Computed values

According to r2SCAN+rVV10, a slab model of the orthorhombic Pca21 HfO2 (111) surface (free-standing, 5 cation layers) (polar c axis, coverage of 1 NH3 per 45 Å² on each face) (remark: not checked against measurements) has a mean cation Bader charge in cation layer 1 (counted from the polarization's positive face) of 2.63 e, a mean cation Bader charge in cation layer 2 (counted from the polarization's positive face) of 2.66 e, a mean cation Bader charge in cation layer 3 (counted from the polarization's positive face) of 2.66 e, a mean cation Bader charge in cation layer 4 (counted from the polarization's positive face) of 2.67 e and a mean cation Bader charge in cation layer 5 (counted from the polarization's positive face) of 2.64 e.
At the r2SCAN+rVV10 level, a freestanding Hf0.5Zr0.5O2 membrane with (001) faces and 6 cation layers, derived from the monoclinic P21/c polymorph (Hf and Zr ordered on alternate planes, bare slab biaxially strained by -3%) (remark: not checked against measurements) shows a mean cation Bader charge in cation layer 1 (counted from the face with the higher vacuum level) of 2.59 e, a mean cation Bader charge in cation layer 2 (counted from the face with the higher vacuum level) of 2.65 e, a mean cation Bader charge in cation layer 3 (counted from the face with the higher vacuum level) of 2.65 e, a mean cation Bader charge in cation layer 4 (counted from the face with the higher vacuum level) of 2.65 e, a mean cation Bader charge in cation layer 5 (counted from the face with the higher vacuum level) of 2.65 e and a mean cation Bader charge in cation layer 6 (counted from the face with the higher vacuum level) of 2.58 e.
At the r2SCAN+rVV10 level, a free-standing (001) film of 4 cation layers cut from tetragonal (P42/nmc) ZrO2 (indexed on a 3.6 × 3.6 × 5.2 Å cell, bare) (remark: not checked against measurements) shows a mean cation Bader charge in cation layer 1 (counted from the surface, mean of both faces) of 2.60 e and a mean cation Bader charge in cation layer 2 (counted from the surface, mean of both faces) of 2.67 e.
According to r2SCAN+rVV10, free-standing Al2O3(100) (θ parent phase, C2/m, thickness of 6 cation layers) (indices based on a 11.8 × 2.9 × 5.6 Å unit cell, 2×1 supercell, coverage of 2 HCl per 33 Å² on each side) (remark: not checked against measurements) has a mean cation Bader charge in cation layer 1 (counted from the surface, mean of both faces) of 2.50 e, a mean cation Bader charge in cation layer 2 (counted from the surface, mean of both faces) of 2.50 e and a mean cation Bader charge in cation layer 3 (counted from the surface, mean of both faces) of 2.50 e.